Simulation summary

We ran HSE06@PBE on quartz (silicon dioxide) in P3₁21 ((0001) in-plane biaxial strain of +1.2%) and found that its computed band gap is 7.60 eV. In experiments on unstrained SiO2 (quartz, P3121), the band gap is 9.0 eV (approximate).
When HgZn₅Te₆ in Cm is calculated with LDA, the mean electron mass is 0.07 m_e.
We ran PET-OMat-S (machine-learned potential) on Fe2CoNi in P-6m2 and found that its shear modulus (Hill average) is 105.0 GPa, its Young's modulus (Hill average) is 270.8 GPa, its elastic constant C11 is 382.2 GPa, its elastic constant C12 is 182.0 GPa, its elastic constant C13 is 85.54 GPa and its elastic constant C33 is 466.9 GPa.
When Bi2RuFeO6 in R3 is calculated with PBE, the volume is 12.8 Å³/atom.